According to r2SCAN meta-GGA, Hf substituting for Ti in Ti2IrRhCo2Al2 [P-4m2] (1 in 8) has a substitution energy of 0.24 eV. According to MACE-MPA-0 (machine-learned potential), a substitutional Al impurity at the Ga site (Al_Ga) (site 2 of 2) in In2GeGa2Te5 [Cm] (1 in every 6 substituted) has a substitution energy of -0.12 eV. According to HSE06 hybrid DFT, a substitutional Bi impurity at the Si site (Bi_Si) in Mg2SiTe4 [I-42m] (1 in every 8 substituted) (remark: doubtful: it includes the strain energy of another functional's geometry) has a substitution energy of 1.01 eV. According to MACE-MPA-0 (machine-learned potential), As substituting for S in SrLa2S2F4 [I4/mmm] (1 in 8) has a substitution energy of 2.74 eV. At the GGA-PBEsol level, a substitutional Hg impurity at the Tl site (Hg_Tl) in TlPdF3 [Pm-3m] (1 in every 8 substituted) (remark: doubtful) shows a substitution energy of 1.95 eV. At the GGA-PBEsol level, Ag substituting for Cu in CuO [I4/m] (1 in 16) shows a substitution energy of 1.00 eV. According to GGA-PBEsol, a substitutional Sb impurity at the Ta site (Sb_Ta) in K3HfTa2O9 [P-3m1] (1 in every 6 substituted) has a substitution energy of 5.40 eV. At the r2SCAN+rVV10 level, a substitutional Rh impurity at the Ca site (Rh_Ca) in CaAl2O4 [P2_1/m] (1 in every 4 substituted) shows a substitution energy of 7.63 eV. According to SevenNet-l3i5 (machine-learned potential), a substitutional Nb impurity at the Ti site (Nb_Ti) in TiNi2Te3 [P2_1/m] (1 in every 4 substituted) (remark: doubtful: it includes the strain energy of another functional's geometry) has a substitution energy of 0.65 eV. According to r2SCAN+SOC, a substitutional Pt impurity at the Au site (Pt_Au) in AuCuIn2Te4 [I-4] (1 in every 5 substituted) (remark: doubtful: it includes the strain energy of another functional's geometry) has a substitution energy of 0.54 eV. According to PET-OMat-S (machine-learned potential), Mg substituting for Ti (site 1 of 3) in Ti4CoCu3 [P4mm] (1 in 16) has a substitution energy of 1.35 eV. At the DFT-LDA level, a substitutional Cd impurity at the In site (Cd_In) in AgInTe2 [Pna2_1] (1 in every 8 substituted) (remark: doubtful: it includes the strain energy of another functional's geometry) shows a substitution energy of 0.39 eV. According to r2SCAN meta-GGA, a substitutional Si impurity at the Ge site (Si_Ge) (5-fold site) in LaNiGe3 [I4mm] (1 in every 15 substituted) has a substitution energy of -0.01 eV. At the r2SCAN+rVV10 level, Pd substituting for Hg in Cu2HgSnTe4 [I-42m] (1 in 4) shows a substitution energy of 0.23 eV. According to MACE-MPA-0 (machine-learned potential), a substitutional H impurity at the O site (H_O) in Ba3SiO [Imma] (1 in every 6 substituted) has a substitution energy of 4.88 eV. According to r2SCAN meta-GGA, As substituting for O (site 2 of 2) in Pb3O4 [P42/mbc] (1 in 16) has a substitution energy of 3.99 eV.